Computed values

Compound & Space group & Theory & Remark & Enthalpy of mixing ΔH$_{mix}$ from the R-3m end members TaS$_{2}$ and TaSe$_{2}$ [meV/atom] \\
\hline
TaSeS & Cm & PET-MAD-S 1.6 (machine-learned potential) & doubtful: it includes the strain energy of another functional's geometry & 0.207 \\